We ran AM05 on VTiNb2S6O2 (C2/m) (remark: doubtful: it includes the strain energy of another functional's geometry) and found that its ΔH_mix relative to Nb2TiVO8 (Cmmm) and Nb2TiVS8 (Cmmm) is 105.4 meV per atom.